compound	system	method	remark	shift of the top interface's electron barrier from the stoichiometric interface's [eV]
orthorhombic (Pca2_1) HfO₂(001) ferroelectric capacitor with Mo(110) electrodes at zero bias	8 cation planes thick, bcc Mo strained to fit the film, abrupt single-domain model, polarization counted from cubic fluorite, with 1/2 O removed for each outermost cation at its top interface, polarized away from the top interface	PBEsol on r2SCAN+rVV10 geometries	not checked against measurements	-0.21